DFT results

- MgAg2SnSe4 in I-4: r2SCAN+D3(BJ) (remark: doubtful: it includes the strain energy of another functional's geometry) formation energy per atom -0.57 eV atom⁻¹
- CsNaCdSe2 in I-4m2: SCAN+rVV10 formation energy per atom -1.13 eV atom⁻¹
- Sr3BSbO3 in P63/mmc: PBEsol formation energy per atom -2.40 eV atom⁻¹
- Sr4SbAs in Cmcm: rSCAN (remark: doubtful: it includes the strain energy of another functional's geometry) formation energy per atom -1.02 eV atom⁻¹
- Ba2IrAuN in P4/mmm: LDA formation energy per atom -0.80 eV atom⁻¹
- Rb2PtTe2 in Immm: SevenNet-l3i5 (machine-learned potential) formation energy per atom -0.83 eV atom⁻¹
- Sn2Pt2S6TeSe in Cm: r2SCAN+D3(BJ) formation energy per atom -0.51 eV atom⁻¹
- TiTaSi3C5 in P3m1: HSE06 formation energy per atom -0.07 eV atom⁻¹